Calculations on the (100) surface of cubic GeTe (Fm-3m) (18.0 Å film) with DFT (PBE) (remark: doubtful: it includes the strain energy of another functional's geometry) yield a surface energy of 0.1 J/m2.

Calculations on the (110) surface of Y2PtZn (P4/mmm) (5.0 Å film) with r2SCAN meta-GGA yield a surface energy of 1.1 J/m2.

With DFT (PBEsol), we obtain for a (11-20)-oriented surface of rhombohedral GaAlO3 (#160) (9.2 Å thick film) a surface energy of 1.5 J/m2.

Calculations on a (110)-oriented surface of tetragonal CoCu2Ti (#99) (4.3 Å thick film) with r2SCAN meta-GGA (remark: doubtful: it includes the strain energy of another functional's geometry) yield a surface energy of 1.7 J/m2.

With DFT (PBEsol), we obtain for the (110) surface of SnPbS2 (P4/mmm) (8.7 Å film) a surface energy of 0.3 J/m2.

Calculations on the (001) surface of MgZr2O5 (Cmcm) (15.6 Å film) with rigid-ion Morse (force field) yield a surface energy of 2.5 J/m2.

Calculations on a (100)-oriented surface of tetragonal SrSc2HfGe2 (#107) (8.5 Å thick film) with SevenNet-l3i5 (machine-learned potential) yield a surface energy of 0.7 J/m2.

Calculations on a (11-20)-oriented surface of rhombohedral ScTaC2 (#166) (9.5 Å thick film) with r2SCAN+SOC (remark: doubtful: it includes the strain energy of another functional's geometry) yield a surface energy of 3.3 J/m2.

With SevenNet-l3i5 (machine-learned potential), we obtain for a (11-20)-oriented surface of ferroelectric LN (7.6 Å thick film) a surface energy of 0.9 J/m2.

With DFT (PBEsol), we obtain for the (100) surface of SnPtTe4 (C2/m) (5.5 Å film) a surface energy of 0.2 J/m2.

With r2SCAN meta-GGA, we obtain for a (010)-oriented surface of monoclinic GaAlS3 (#9) (9.6 Å thick film) a surface energy of 0.6 J/m2.

With DFT-LDA, we obtain for a (10-10)-oriented surface of hexagonal zinc(II) selenide (6.9 Å thick film) (remark: doubtful: it includes the strain energy of another functional's geometry) a surface energy of 0.5 J/m2. Measurements on ZnSe (F-43m) find a surface energy of 0.6 J/m² ((110) face, fracture energy, fracture experiments).